Calculated properties

According to HSE06 hybrid DFT, a pair made of Sc at the Hf position and Zr at the Hf position (ScHf–ZrHf) in monoclinic HfO2 in No. 14 has a binding energy ((Sc_Hf-Zr_Hf)^0 formed from Sc_Hf^0 + Zr_Hf^0, positive = bound) of 0.00 eV and a binding energy ((Sc_Hf-Zr_Hf)^-1 formed from Sc_Hf^-1 + Zr_Hf^0, positive = bound) of 0.02 eV.